First-principles data

[HISS] anti-CdI2-type Ta₂C: minimum optical phonon frequency ω_min at the Γ point (imaginary modes negative) = 137.1 cm-1
[r²SCAN] Mg₃Zn₃SnO₈ (C2/m): minimum optical phonon frequency ω_min at the Γ point (imaginary modes negative) = 75.53 cm-1, mean electronic dielectric constant ε∞ = 3.698, directionally averaged long-wavelength refractive index = 1.923